Simulation summary

We ran r2SCAN meta-GGA on tetragonal Li₂O(001) surface (P4₂/mnm) (12.2 Å thick) and found that its electron affinity (EA) is 1.42 eV.
When the (11-20) surface of InGa4P5 (R3m) (3.9 Å film) is calculated with HSE06 hybrid DFT, the electron affinity (EA) is 3.45 eV.
We ran r2SCAN meta-GGA on rhombohedral Ca₂AuO₂Br(112̄0) surface (R3̄m) (7.5 Å thick) and found that its electron affinity (EA) is 1.58 eV.
We ran DFT (PBEsol) on monoclinic ZnSb₂(001) surface (P2₁/c) (8.6 Å thick) and found that its electron affinity (EA) is 3.90 eV.
When the (11-20) surface of hexagonal Gd2O3 (P-3m1) (5.6 Å film) is calculated with PBEsol+SOC, the electron affinity (EA) is 1.87 eV. In experiments on Gd2O3 (Ia-3), the electron affinity is 2.5 eV.
When the (010) surface of ScVO4 (P2/c) (5.2 Å film) is calculated with HSE06 hybrid DFT, the electron affinity (EA) is 4.30 eV.
We ran DFT (PBEsol) on tetragonal CdO(100) surface (I4/mcm) (7.6 Å thick) and found that its electron affinity (EA) is 4.88 eV.
When monoclinic AgBS₂(001) surface (C2/c) (9.2 Å thick) is calculated with HSEsol, the electron affinity (EA) is 3.92 eV.
When tetragonal Cd₂SnSiP₄(100) surface (I4̄) (11.5 Å thick) is calculated with MS1, the electron affinity (EA) is 3.95 eV.
When a freestanding sheet of monoclinic CoTeI (P2₁/m) (2 ML) is calculated with rev-vdW-DF2, the electron affinity (EA) is 4.49 eV.
When trigonal InMnVF₆(112̄0) surface (P312) (8.2 Å thick) is calculated with HISS, the electron affinity (EA) is 2.97 eV.
We ran MGGAC on a sheet of WO2Cl2 (Cc) (3 layers) and found that its electron affinity (EA) is 6.03 eV.